{"formula": "ordered NaSbTe1.5Se0.5", "sg": "Pm", "xc": "DFT-LDA", "NaSbTe2–NaSbSe2 mixing energy (R-3m endmembers as reference) [meV atom⁻¹]": 7.477}